Calculated properties

Calculations on a (10-10) slab of GaY6Sb2 (P-62m, #189) (7.1 Å thin film) with SG4 yield an electronic DOS in a window of about ±0.2 eV centered on the Fermi energy of 1.416 states/eV per atom.
With LDA, we obtain for CuAuSi (F-43m, #216) an electronic DOS in a window of about ±0.2 eV centered on the Fermi energy of 0.362 states/eV per atom and a mean magnitude of the group velocity on the Fermi surface of 11.18 10⁵ m/s.
With PBEsol, we obtain for a (101) slab of AlRh5Ti4 (P4/mmm, #123) (11.5 Å thin film) an electronic DOS in a window of about ±0.2 eV centered on the Fermi energy of 0.810 states/eV per atom.
Calculations on the (11-20) surface of Ru2CoNi2Al3 (R3m) (10.2 Å film) with BLYP yield an electronic DOS in a window of about ±0.2 eV centered on the Fermi energy of 0.900 states/eV per atom, a spin polarisation near the Fermi level of -37.64 % and a largest local magnetic moment (spin contribution) of 1.800 μ_B.
With LDA, we obtain for the (0001) surface of Ni3Cu2Al (P-3m1) (18.5 Å film) an electronic DOS in a window of about ±0.2 eV centered on the Fermi energy of 0.884 states/eV per atom.
With HSE06, we obtain for a (110) slab of NiYMg2 (Cmcm, #63) (11.1 Å thin film) an electronic DOS in a window of about ±0.2 eV centered on the Fermi energy of 0.582 states/eV per atom.
Calculations on ZnSr2GeN (P2_1/m, #11) with WC yield an electronic DOS in a window of about ±0.2 eV centered on the Fermi energy of 0.546 states/eV per atom.
With r2SCAN, we obtain for a (100) film of Ba2As (~10 Å thick, outermost Ba replaced by La) an electronic DOS in a window of about ±0.2 eV centered on the Fermi energy of 0.447 states/eV per atom.
With HSE06, we obtain for a (010) slab of GaAg2S3 (Cc, #9) (6.0 Å thin film) an electronic DOS in a window of about ±0.2 eV centered on the Fermi energy of 0.577 states/eV per atom.
Calculations on a (10-10) slab of Cu5Rh (R32, #155) (5.1 Å thin film) with HSE06 yield an electronic DOS in a window of about ±0.2 eV centered on the Fermi energy of 0.307 states/eV per atom.
Calculations on a (110) film of Ni4PtFeMn4 (around 9 Å in thickness, indices relative to the ordered structure's axes, outermost Mn exchanged for Cr) with HSE06 yield an electronic DOS in a window of about ±0.2 eV centered on the Fermi energy of 0.251 states/eV per atom, a spin polarisation near the Fermi level of 0.59 % and a largest local magnetic moment (spin contribution) of 4.153 μ_B.
With vdW-DF2, we obtain for a (10-10) film of Mn3Zr3Ge2Si (around 11 Å in thickness, indices relative to the ordered structure's axes, outermost Ge exchanged for Sn) an electronic DOS in a window of about ±0.2 eV centered on the Fermi energy of 0.882 states/eV per atom, a spin polarisation near the Fermi level of -22.89 % and a largest local magnetic moment (spin contribution) of 2.571 μ_B.